DFT results

We ran HSE06 hybrid DFT on the F_O-F_O complex in ferroelectric orthorhombic hafnium oxide (charge +1, spin 1/2, on the O site with 3 Hf at a mean 2.10 Å and the O site with 3 Hf at a mean 2.10 Å, about C1 symmetry, nucleus: Hf with 7 O at 2.06 to 2.23 Å, 3.33 Å from the atom with the most spin) (remark: hardly checked against measurements for such a metal; this charge is never the stable one; the electron may be partly the host's own; the orbital term is left out, and may be large; the isotropic part lacks core polarization) and found that its isotropic ¹⁷⁷Hf hyperfine coupling a is -9.83 MHz and its axial ¹⁷⁷Hf hyperfine coupling b (A∥ = a + 2b) is 1.96 MHz.